Compound & Space group & System & Theory & Remark & Result \\
\hline
indium aluminum phosphide (In5AlP6) & #115 & - & GFN1-xTB (tight binding) & - & B0 69 GPa \\
Hf2SSe3 & P-3m1 & P-3m1 order with 25% unlike pairs & PBE+D3(BJ) & - & cell volume per atom 24 Å3/atom \\
Li2CdVF7 & Imma & - & PBE+U & - & largest on-site spin moment 1.890 Bohr magnetons \\
Al2B2N3P & #25 & - & LDA & - & electron effective mass m* 0.38 m_0 \\
LiIrGa2 & Fm-3m & - & r2SCAN & - & electronic density of states near the Fermi level (within about 0.2 eV) 0.357 states/eV per atom; average band velocity magnitude at EF 8.745 10⁵ m/s \\
K2Mg3Ga3 intermetallic & #160 & sheared by +1.12% between the [11-20] and [1-100] axes & PET-OMat-S (machine-learned potential) & - & strain energy 0.057 meV/atom; stress in shear 0.061 GPa \\
ruthenium gallium phosphide (Ru2GaP) & #4 & -2% [001] uniaxial strain & r2SCANh & doubtful: the step to a band edge, which was taken from another method's bands, may not hold here & theoretical lowest direct bandgap 0.607 eV \\
SrCo2ZrO6 & P4/mmm & at 12 GPa & PBE & - & theoretical band gap 0.0 eV \\